DFT results

transition-state theory with Eckart tunneling on r2SCAN-D4//ωB97X-D3(BJ) run on gas-phase reaction RuO4 + SiH(OSiH3)3 → RuH(O)3(OSi(OSiH3)3), second reactant: a molecular model of a hydride; surface modeled: silica (remark: not checked against measurements) finished: log10 rate constant (cm3 molecule-1 s-1, 100 °C, high-P limit) = -30.9, log10 rate constant (cm3 molecule-1 s-1, 200 °C, high-P limit) = -27.5, log10 rate constant (cm3 molecule-1 s-1, 300 °C, high-P limit) = -25.2, log10 rate constant (cm3 molecule-1 s-1, 400 °C, high-P limit) = -23.6
r2SCAN run on reduced-density amorphous InGaZnO4 (ρ = 5.24 g cm⁻³), O atom (bonded to 2 In and 1 Zn at 1.99 to 2.11 Å), quenched structure 3, no defects (remark: such values missed their lab check; a learned potential made the glass) finished: nuclear quadrupole coupling constant C_Q of ¹⁷O = 3.42 MHz, electric field gradient asymmetry parameter = 0.67